DFT results

Crystal & Symmetry & Functional & Result \\
\hline
B4PN3 & Imm2 & r2SCAN+rVV10 & average distance from P to its 3 nearest neighbors 1.776 angstrom \\
La4Zn4AsP3 & Imm2 & r2SCAN & average distance from P to its 3 nearest neighbors 2.352 angstrom \\
Sn6AsP5 & Cm & r2SCAN+rVV10 & average distance from P to its 3 nearest neighbors 2.556 angstrom; average distance from As to its 3 nearest neighbors 2.645 angstrom \\